Simulation summary

r²SCAN+rVV10 run on rhombohedral La2GeI2 in No. 166 finished: rigidity modulus = 14.1 GPa, Young's modulus = 35.4 GPa, Poisson ratio = 0.26, density = 5.35 g/cm3, inverse volume compressibility = 22.9 GPa, universal anisotropic index = 1.4
DFT (r2SCAN) run on rhombohedral BaPd2Si in No. 166 finished: Ba 5p orbital occupancy per atom = 6.0, centre of gravity of the occupied Ba 5p states with respect to the Fermi energy = -13.85 eV, Pd 4d orbital occupancy per atom = 9.4, centre of gravity of the occupied Pd 4d states with respect to the Fermi energy = -3.39 eV, Si 3p orbital occupancy per atom = 3.1, centre of gravity of the occupied Si 3p states with respect to the Fermi energy = -3.16 eV
DFT (r2SCAN) run on Ta7Nb5 in Immm finished: NN Ta–Nb separation = 2.84 Å, minimum Ta–Ta interatomic distance = 2.87 Å
r²SCAN+rVV10 run on orthorhombic Cs5NbS4Br2 in No. 38 finished: a-axis hole mass mh,a = 1.5 m_e, hole effective mass along the c axis = 44 m_e
DFT (r2SCAN) run on monoclinic ordered SrHf0.5Zr0.5P2 in No. 10 finished: volume per atom = 22.9 A^3/atom
DFT (r2SCAN) run on orthorhombic Ba2VN3 in No. 64 finished: average Bader charge of Ba = 1.42 e, average Bader charge of V = 1.88 e, average Bader charge of N = -1.57 e
DFT (r2SCAN) run on Ba2RhPt3As4 in P-4m2 finished: Bader volume averaged over Ba sites = 23.6 Å³, Bader volume averaged over Rh sites = 19.6 Å³, Bader volume averaged over Pt sites = 22.4 Å³, Bader volume averaged over As sites = 18.8 Å³
DFT (r2SCAN) run on Li2ZrF6 in P21/c finished: Vzz at the Zr nucleus = -9.59 ×10²¹ V/m², asymmetry parameter η of the Zr EFG tensor = 0.62, modulus of the zirconium nuclear quadrupole coupling e²Qq/h = 40.8 MHz, highest zero-field quadrupole resonance frequency of the Zr nuclei = 11.5 MHz